First-principles data

With r²SCAN+rVV10, we obtain for the 151Eu Mössbauer spectrum of EuAtBr in Pnma an isomer shift at Eu nuclei (EuF<sub>3</sub> standard) of -14.6 mm/s, a Eu quadrupole interaction eQV_zz of 3.89 mm/s, a main component V<sub>zz</sub> of the EFG tensor at Eu of 3.10 ×10²¹ V/m² and an electric field gradient asymmetry η at the europium nucleus of 0.64.

With r²SCAN+rVV10, we obtain for Rb3VTe2Se2 in Fmm2 an effective mass of electrons along the crystallographic b axis of 0.93 m0, a m<sub>e</sub>*[100] of 1.5 m0 and a m<sub>e</sub>* along c of 1.9 m0.

Calculations on Pt3Ag7 in Amm2 with r²SCAN yield an average atomic basin volume of platinum from Bader analysis of 18.4 Å³ and an average atomic basin volume of silver from Bader analysis of 15.7 Å³.

With r²SCAN, we obtain for ScCa<sub>2</sub>SbO<sub>6</sub> in P2<sub>1</sub>/m an average atomic basin volume of calcium from Bader analysis of 11.6 Å³, an average atomic basin volume of scandium from Bader analysis of 8.2 Å³, an average atomic basin volume of antimony from Bader analysis of 8.8 Å³ and an average atomic basin volume of oxygen from Bader analysis of 13.6 Å³.

With r²SCAN+rVV10, we obtain for thallium gold sulfide (TlAuS) in Pmma an energy above the hull (EAH) of 22 meV atom⁻¹, a cohesive energy per atom of 3.37 eV per atom, a density ρ of 9.29 g/cm3 and an energy of formation including the spin-orbit interaction of -0.239 eV per atom.

Calculations on monoclinic samarium(III) molybdate with r²SCAN yield a samarium 5d occupation number per atom of 1.1, a mean energy of the filled samarium 5d states measured from the valence band edge of -2.86 eV, a molybdenum 4d occupation number per atom of 3.4, a mean energy of the filled molybdenum 4d states measured from the valence band edge of -3.77 eV, an oxygen 2p occupation number per atom of 4.7 and a mean energy of the filled oxygen 2p states measured from the valence band edge of -1.99 eV.

Calculations on barium lanthanum silver sulfide (BaLaAgS<sub>3</sub>) in Pnma with HSE06 yield a calculated bandgap of 2.7 eV.

Calculations on palladium indium selenide (Pd<sub>8</sub>In<sub>2</sub>Se) in P4/mmm with r²SCAN yield a 400–700 nm absorption cross section per volume of a sphere in water in the small-particle limit of 18 μm²/μm³ and a 700–1350 nm absorption cross section per volume of a sphere in water in the small-particle limit of 3.4 μm²/μm³.

Calculations on Ca2InSn in P21/m with r²SCAN yield a V/N of 31 Å³ per atom.

With r²SCAN, we obtain for lanthanum cobalt iridium germanide (La<sub>2</sub>CoIr<sub>3</sub>Ge<sub>4</sub>) in P-4m2 an average atomic basin volume of lanthanum from Bader analysis of 20.3 Å³, an average atomic basin volume of cobalt from Bader analysis of 14.3 Å³, an average atomic basin volume of iridium from Bader analysis of 22.7 Å³ and an average atomic basin volume of germanium from Bader analysis of 15.5 Å³.

Calculations on strontium chromium tin oxide (Sr<sub>3</sub>CrSn<sub>2</sub>O<sub>9</sub>) in C2/m with r²SCAN+U yield a C46 of 2.3 GPa.

Calculations on strontium gallium phosphide (SrGa<sub>2</sub>P<sub>2</sub>) in P6<sub>3</sub>/mmc with r²SCAN shifted to the HSE06 gap yield an ordinary-ray index of refraction at a wavelength of 589 nm of 3.61 and a refractive index n in the crystallographic c direction at λ = 589 nm of 3.89.

With r²SCAN, we obtain for NiPt6Al2 in Fmmm a C11 of 313 GPa, a C12 of 190 GPa, a C13 of 206 GPa, a C22 of 306 GPa, a C23 of 186 GPa and a C33 of 312 GPa.

Calculations on C11H17N5O in P-1 with r²SCAN+rVV10 yield an energy above the hull (EAH) of 177 meV atom⁻¹, a cohesive energy per atom of 4.58 eV per atom and a density ρ of 1.42 g/cm3.

With r²SCAN+rVV10, we obtain for C<sub>9</sub>H<sub>11</sub>ClCuN<sub>6</sub> in Pmn2<sub>1</sub> a first-order pressure coefficient of the electronic gap of -15.4 meV/GPa, a calculated hydrostatic deformation potential of the gap (dE_g/dlnV) of 0.22 eV, a calculated a<sub>V</sub> (lowest direct gap) of 0.10 eV and an incompressibility K of 14.3 GPa.

With r²SCAN+rVV10, we obtain for cesium silver tantalum sulfide (Cs<sub>3</sub>Ag<sub>3</sub>Ta<sub>2</sub>S<sub>8</sub>) in C2 an average QTAIM charge of Cs of 0.84 e, an average QTAIM charge of Ag of 0.34 e, an average QTAIM charge of Ta of 2.00 e and an average QTAIM charge of S of -0.94 e.